First-principles data

Formula, System, Method, Remark, log10(k/s⁻¹) from the adsorbed state at 250 °C
amorphous SiO2 with 4.1 OH per nm², "reaction [CH3O3S]* + Ru(EtCp)2 → EtCp* + [CH3O3S]Ru(EtCp) (Ru(EtCp)2 = bis(ethylcyclopentadienyl)ruthenium) at a full inhibitor layer of methanesulfonic acid (bound by MeSO3H + OH* → CH3SO3* + H2O; 3.4 per nm²), less one molecule per cell,, 1.45 nm² cell, gas at 10 Pa", transition-state theory on HSE06-D3(BJ)//r2SCAN+rVV10, "not checked against measurements; from a constrained structure, not a true saddle; one patch of a glass that a learned potential made; the constraint may raise the top; the slab has a lower form; with estimated vibrations", -28.7
clean (110) facet of W, "reaction [C4H7O]* + Hf(NMe2)4 → NMe2* + [C4H7O]Hf(NMe2)3* (Hf(NMe2)4 = tetrakis(dimethylamido)hafnium) at a full inhibitor layer of butanal (bound by butanal → C4H7O* + ½ H2; 4.0 per nm²), less one molecule per cell,, 1.48 nm² cell, gas at 10 Pa", transition-state theory on rev-vdW-DF2//r2SCAN+rVV10, not checked against measurements; with estimated vibrations, -5.3
pristine TiN(100), "reaction RuCp2 → C10H9Ru* + H* (by C-H scission, with the H going to the surface's N; RuCp2 = bis(cyclopentadienyl)ruthenium) at a full inhibitor layer of bis(dimethylamino)dimethylsilane (bound by SiMe2(NMe2)2 → SiC4H12N* + C2H6N*; 1.1 per nm²), 1.78 nm² cell, gas at 10 Pa", transition-state theory on optB88-vdW//r2SCAN+rVV10, not checked against measurements; its electronic state is in doubt; with estimated vibrations, -1.5
amorphous Si3N4 with surface densities of 4.3 NH2 and 4.3 NH per nm², "reaction CF3C2H4SH → C3H4F3S* + H* (by S-H scission, opening one of the surface's Si-N bonds), 1.16 nm² cell, gas at 10 Pa", transition-state theory on HSE06-D3(BJ)//r2SCAN+rVV10, r2SCAN+rVV10 missed its lab check on sticking probabilities; its edge-sharing tetrahedra may be unusually reactive; one patch of a glass that a learned potential made; the slab has a lower form; with estimated vibrations, 4.2
clean (111) facet of Cu, "reaction [CH3S]* + Ru(EtCp)2 → EtCp* + [CH3S]Ru(EtCp) (Ru(EtCp)2 = bis(ethylcyclopentadienyl)ruthenium) at a full inhibitor layer of methanethiol (bound by MeSH → CH3S* + ½ H2; 6.1 per nm²), less one molecule per cell,, 1.48 nm² cell, gas at 10 Pa", transition-state theory on optB88-vdW//r2SCAN+rVV10, "not checked against measurements; a lower path may exist; from a constrained structure, not a true saddle; the products lie above the transition state; with estimated vibrations", -11.2
a-Al2O3 (7.2 OH/nm²), "reaction O-[C3H9Si]* + Mo(NMe2)4 → O-Mo(NMe2)3* + [C3H9Si]NMe2 (Mo(NMe2)4 = tetrakis(dimethylamido)molybdenum) at a full inhibitor layer of (dimethylamino)trimethylsilane (bound by SiMe3(NMe2) + H* → SiC3H9* + C2H7N; 2.7 per nm²), less one molecule per cell,, 1.11 nm² cell, gas at 10 Pa", transition-state theory on rev-vdW-DF2//r2SCAN+rVV10, not checked against measurements; an unconfirmed saddle; one patch of a glass that a learned potential made; the slab has a lower form; with estimated vibrations, -9.6
clean (0001) facet of Ru, "reaction [C8H10N]* + Ru(EtCp)2 → EtCp* + [C8H10N]Ru(EtCp)* (Ru(EtCp)2 = bis(ethylcyclopentadienyl)ruthenium) at a full inhibitor layer of N,N-dimethylaniline (bound by PhNMe2 → C8H10N* + ½ H2; 1.9 per nm²), 1.57 nm² cell, gas at 10 Pa", transition-state theory on rev-vdW-DF2//r2SCAN+rVV10, "not checked against measurements; a structure isn't fully relaxed; from a constrained structure, not a true saddle; with estimated vibrations", -48.4
a-HfO2 (6.7 OH/nm²), "reaction O-[C4H12NSi]* + HfI4 → O-HfI3* + [C4H12NSi]I at a full inhibitor layer of bis(dimethylamino)dimethylsilane (bound by SiMe2(NMe2)2 + H* → SiC4H12N* + C2H7N; 1.7 per nm²), 1.19 nm² cell, gas at 10 Pa", transition-state theory on HSE06-D3(BJ)//r2SCAN+rVV10, not checked against measurements; an unconfirmed saddle; one patch of a glass that a learned potential made; with estimated vibrations, -6.0
dimerized Si(100)-(2×1) surface saturated with one H atom per dimer atom, "reaction B2H6 → B2H5* + H* (opening one of the surface's Si-Si bonds), 1.18 nm² cell, gas at 10 Pa", transition-state theory on rev-vdW-DF2//r2SCAN+rVV10, this method missed its lab check on sticking probabilities; a lower path may exist; with estimated vibrations, -13.8
a-TiO2 (4.1 OH/nm²), "reaction [C6H6N]* + Ru(tmm)(CO)3 → [C6H6N]Ru(tmm)(CO)2* + CO (Ru(tmm)(CO)3 = tricarbonyl(trimethylenemethane)ruthenium) at a full inhibitor layer of aniline (bound by aniline + OH* → C6H6N* + H2O; 2.7 per nm²), less one molecule per cell,, 1.46 nm² cell, gas at 10 Pa", transition-state theory on optB88-vdW//r2SCAN+rVV10, "not checked against measurements; from a constrained structure, not a true saddle; one patch of a glass that a learned potential made; with estimated vibrations", -4.7